DFT results

crystal; symmetry; case; functional; remark; surface energy [J/m²]
HfGe₂N₄; P4₁22, no. 91; (1 1 0) surface; r2SCAN; -; 1.41
HgCd₂; P-3m1, no. 164; (11-22) surface; r2SCAN+rVV10; perhaps lowered by a distortion; 0.63
HfZrNi₆; P6₃/mmc, no. 194; (10-10) surface, no spin; r2SCAN; -; 2.42
Y3PdCu; R3; (21-34) surface; r2SCAN; -; 1.12
SnGe₂₅Si₁₄; P-4, no. 81; (3 1 0) surface; r2SCAN; may be polar; 1.34
BeNiAl₄O₈; R-3m, no. 166; (01-12) surface; r2SCAN+U; may be polar; 1.83
YNi₂Si₂; I4/mmm, no. 139; (1 1 2) surface, no spin; r2SCAN; -; 1.81
CoNi₂CuGa₆; P3m1, no. 156; (01-13) surface, no spin; r2SCAN; -; 1.42
Ca₃Sc₂Sn₃; P6₃/mcm, no. 193; (11-22) surface; r2SCAN; -; 0.82
2H-AlP; -; (10-13) surface; r2SCAN+rVV10; -; 1.31
Ta3AuC2; P-3m1; (0001) surface; PBEsol; -; 1.23
Ba4Tb8Rh14Ir9; P2/m; (001) surface; r2SCAN; -; 0.93
Sr₄GeTe₂; Cc, no. 9; (0 2 1) surface; r2SCAN+rVV10; -; 0.64
RhTi2Te4; C2/m; (103) surface; r2SCAN; -; 0.35
BiMnSbSeS₃; Cmc2₁, no. 36; (0 1 2) surface; r2SCAN+rVV10; may be polar; 0.46
Mo3Sb; Pm-3n; (310) surface; r2SCAN; -; 1.90